Q: What does r²SCAN+rVV10 with HSE06 band edges give for P63/mmc MoS2(0001) on P63/mmc WSe2(0001)?
A: The valence offset (film less substrate) is -0.58 eV and the conduction offset (film less substrate) is -0.55 eV.
Experiment gives the interface of WSe2 with MoS2 a valence band offset of 0.83 eV (WSe2's edge is the higher, monolayer heterobilayer with finite twist angle, at K, micro-XPS with STM/STS) and a conduction band offset of 0.76 eV (in size, atomically thin van der Waals heterostructure, micro-beam XPS and STM/STS).

Q: What does HSE06 + spin-orbit coupling give for ZnO/Mg0.3125Cd0.0625Zn0.625O on ZnO(0001)?
A: The electron barrier from the first layer into the second is 0.280 eV, the calculated first layer's gap is 2.472 eV and the calculated second layer's gap is 2.890 eV.